Cs2KAs (space group F-43m) | r2SCAN | formation energy per atom -0.41 eV/atom
HgSe (space group I4/m) | HSE06 | calculated energy gap 1.89 eV; vs expt.: HgSe (F-43m): band gap 0.0 eV (zero-gap material)